Computed values

1. otherwise H-terminated Ge(110), reaction AsH2C(CH3)3(g) → AsHC(CH3)3* + H* (dissociative adsorption) at two bonded surface atoms (bare Ge and bare Ge), A = 1.36 nm² per surface cell: r2SCAN+rVV10 TS distance between the As and Ge atoms that become bonded 2.48 Å, TS distance between the H and Ge atoms that become bonded 1.93 Å, R(As-H) in the transition-state geometry, bond broken 1.74 Å, lower bound on the TS imaginary frequency 663 1/cm